Simulation summary

compound & symmetry & theory & remark & result \\
\hline
AlScZr2 & Pmm2 & SevenNet-l3i5 (machine-learned potential) & doubtful: it relaxed to a cell whose proportions differ from the given one's by over 8% & Hill shear modulus 21.68 GPa; polycrystalline Young's modulus (Hill) 58.96 GPa; ν (Hill average) 0.359; aggregate compressional wave velocity VP 4.529 km s⁻¹; transverse elastic wave velocity in the polycrystal 2.121 km s⁻¹; θD^el 254.1 K \\
Cl6MnRbSc & No. 149 & MACE-MPA-0 (machine-learned potential) & - & Hill shear modulus 2.52 GPa; polycrystalline Young's modulus (Hill) 7.22 GPa; elastic stiffness coefficient c11 52.36 GPa; elastic stiffness coefficient c12 43.66 GPa; elastic stiffness coefficient c13 11.01 GPa; elastic stiffness coefficient c33 8.08 GPa \\
Cd4SSe2Te & No. 121 & Stillinger-Weber (force field) & - & Hill shear modulus 29.66 GPa; polycrystalline Young's modulus (Hill) 74.82 GPa; elastic stiffness coefficient c11 84.65 GPa; elastic stiffness coefficient c12 36.24 GPa; elastic stiffness coefficient c13 36.23 GPa; elastic stiffness coefficient c33 83.55 GPa \\
CuInMg & No. 216 & PET-OMAD-S (machine-learned potential) & - & Hill shear modulus 20.24 GPa; polycrystalline Young's modulus (Hill) 54.52 GPa; elastic stiffness coefficient c11 90.15 GPa; elastic stiffness coefficient c12 43.68 GPa; elastic stiffness coefficient c44 18.46 GPa; ν (Hill average) 0.346 \\
PtRhRuV & No. 47 & PET-OMAD-S (machine-learned potential) & - & Hill shear modulus 174.1 GPa; polycrystalline Young's modulus (Hill) 431.6 GPa; ν (Hill average) 0.239; aggregate compressional wave velocity VP 6.068 km s⁻¹; transverse elastic wave velocity in the polycrystal 3.552 km s⁻¹; θD^el 492.0 K \\
Ca2Rh3Zn & No. 166 & PET-OMat-S (machine-learned potential) & - & Hill shear modulus 40.77 GPa; polycrystalline Young's modulus (Hill) 107.9 GPa; elastic stiffness coefficient c11 172.0 GPa; elastic stiffness coefficient c12 84.30 GPa; elastic stiffness coefficient c13 57.81 GPa; elastic stiffness coefficient c33 174.7 GPa \\
CN3Ti2W2 & No. 25 & DFT (PBEsol) & - & Hill shear modulus 197.1 GPa; polycrystalline Young's modulus (Hill) 492.1 GPa; ν (Hill average) 0.248; aggregate compressional wave velocity VP 7.389 km s⁻¹; transverse elastic wave velocity in the polycrystal 4.275 km s⁻¹; θD^el 656.7 K \\
CGaSc2 & No. 160 & PET-MAD-S 1.6 (machine-learned potential) & - & Hill shear modulus 40.72 GPa; polycrystalline Young's modulus (Hill) 104.4 GPa; elastic stiffness coefficient c11 143.1 GPa; elastic stiffness coefficient c12 61.38 GPa; elastic stiffness coefficient c13 38.69 GPa; elastic stiffness coefficient c33 154.1 GPa \\
BaO3Pt & No. 63 & DFT (PBEsol) & - & Hill shear modulus 63.22 GPa; polycrystalline Young's modulus (Hill) 167.0 GPa; ν (Hill average) 0.321; aggregate compressional wave velocity VP 5.056 km s⁻¹; transverse elastic wave velocity in the polycrystal 2.595 km s⁻¹ \\
Cd3Mg2Se2Te3 & R3m & DFT (PBEsol) & - & Hill shear modulus 13.37 GPa; polycrystalline Young's modulus (Hill) 36.31 GPa; elastic stiffness coefficient c11 64.32 GPa; elastic stiffness coefficient c12 33.10 GPa; elastic stiffness coefficient c13 29.77 GPa \\
Cu2In4PSbTe4 & No. 21 & DFT (PBEsol) & - & Hill shear modulus 21.98 GPa; polycrystalline Young's modulus (Hill) 57.72 GPa; ν (Hill average) 0.313; aggregate compressional wave velocity VP 3.720 km s⁻¹; transverse elastic wave velocity in the polycrystal 1.941 km s⁻¹; θD^el 208.9 K \\
CsF6Ge2Na & No. 6 & DFT (PBEsol) & - & Hill shear modulus 4.01 GPa; polycrystalline Young's modulus (Hill) 10.30 GPa; ν (Hill average) 0.285; aggregate compressional wave velocity VP 2.117 km s⁻¹; transverse elastic wave velocity in the polycrystal 1.161 km s⁻¹ \\